{"compound": "the reaction MoOCl4* → MoCl4* + O* on Si-terminated hexagonal MoSi2(10-11)", "method": "harmonic transition-state theory on RPBE//rev-vdW-DF2", "remark": "it probably has a faster way to split; only an estimate, as no saddle converged; further bonds break past the saddle", "log10 k_fwd (s⁻¹) at 200 °C": 7.2, "log10 k_fwd (s⁻¹) at 300 °C": 8.2, "log10 k_fwd (s⁻¹) at 400 °C": 9.0, "log10 of the reactive sticking coefficient at 300 °C": 0.0}
{"compound": "YCu₂Ge₂", "space_group": "I4/mmm", "system": "r2SCAN-optimized geometry", "method": "r2SCAN + Boltzmann transport with a constant mean free path", "remark": "not checked against measurements", "transverse Lorentz-force magnetoresistance Δρ/ρ (mean over three axes, B × MFP = 100 T nm) [%]": 0.92, "transverse Lorentz-force magnetoresistance Δρ/ρ (mean over three axes, B × MFP = 1000 T nm) [%]": 25, "orbital Δρ/ρ (B ∥ I, three-axis average, Bℓ = 100 T nm) [%]": 0.66, "orbital Δρ/ρ (B ∥ I, three-axis average, Bℓ = 1000 T nm) [%]": 17}
{"compound": "polar-face SiO₂/4H-SiC interface model 4", "system": "Si atom (bonded to 4 C at 1.78 to 1.92 Å; 1.8 Å from the defect's centre; 1.4 Å into the 4H-SiC from the interface at the C face (000-1) of 4H-SiC) at a C dangling bond (backed by three Si) (charge -1; 0.9 Å into the 4H-SiC from the interface at the C face (000-1) of 4H-SiC) in a stack", "method": "PBEsol ΔSCF on HSE06 geometries", "remark": "atoms' shifts narrowly missed their lab check; one small model of the interface; the frozen core made Si's shifts 12% too large in test molecules", "ΔBE (Si 2p, same atom, with defect minus without) [eV]": -0.91, "Si 2p binding-energy shift excluding final-state screening, vs. the same atom with no defect [eV]": -0.87, "screening part of the defect-induced Si 2p core-level shift (same atom, with vs. without the defect) [eV]": -0.04}
{"compound": "gas-phase dissociative electron attachment e⁻ + InMePh → InMe + Ph⁻", "method": "B2GP-PLYP-D3(BJ)//ωB97X-D3(BJ)", "remark": "not checked against measurements", "0 K thermochemical threshold energy [eV]": 0.52}